Computed values

| crystal | symmetry | system | experiment | functional | formation enthalpy [eV atom⁻¹] |
|---|---|---|---|---|---|
| monoclinic Ga2SnI8 | No. 12 | spin-unpolarized | - | r2SCAN+rVV10 | -0.53 |
| Mg2CdZn2S5 | P1 | - | - | r²SCAN | -1.21 |
| iridarsenite (iridium diarsenide) | - | - | - | r²SCAN | -0.56 |
| hexagonal LaGaBi2 | No. 191 | - | - | r2SCAN+rVV10 | -0.69 |
| trigonal lithium strontium orthosilicate | No. 152 | - | - | HSE | -2.77 |
| Na2O | Fm-3m | - | formation enthalpy = -415.9 kJ/mol, or -1.437 eV/atom (298 K) | HSE | -1.20 |
| cubic MgSc2O4 | No. 227 | - | - | PBE0 | -3.44 |
| LiNiVO4 | Imma | - | - | r2SCAN+U | -2.13 |